Computed values

r2SCAN+rVV10 predicts that ZrCp(NMe2)3 adsorbed on bare hexagonal La2O3(0001) (coverage 0.83 per nm², intact) has a min. d(N–La), adsorbate N to surface La of 2.73 Å, a min. d(Zr–O), adsorbate Zr to surface O of 2.09 Å, a largest change in Zr-N bond length on adsorption of 0.138 Å, a largest change in Zr-C bond length on adsorption of 0.117 Å and a largest change in C-N bond length on adsorption of 0.013 Å.